DFT results

* Ta2NbV2N5 (P3m1), neutral V-on-Ta antisite (site 1 of 2), 40-atom cell, from the pure elements: PBEsol formation energy -0.01 eV
* MoPt (Pmma), (110) surface, 7.0 Å film: HSEsol (remark: doubtful: it includes the strain energy of another functional's geometry) surface energy 3.39 J/m²